Formula; Symmetry; System; Functional; Remark; Defect formation enthalpy ΔHf [eV]
Sr3ScIn12; P4/mmm; neutral In vacancy (site 5 of 5), 32-atom cell, from the pure elements; HSE06; doubtful: it includes the strain energy of another functional's geometry; 0.86